Calculated properties

When a surface Ir atom (bonded to 9 Ir, and to O of the adsorbate; 1.2 Å below the adsorbate-free surface's top heavy atom) beside intact adsorbed MeOH on Ir(111) with a quarter monolayer of O adsorbed at fcc hollows in a (2×2) pattern (θ = 0.98 nm⁻²) is calculated with r2SCAN+rVV10, the smallest bonded Ir–Ir distance is 2.70 Å, the longest Ir-Ir bond distance is 2.73 Å and the interatomic distance of the Ir-O bond (substrate to adsorbate) is 2.20 Å.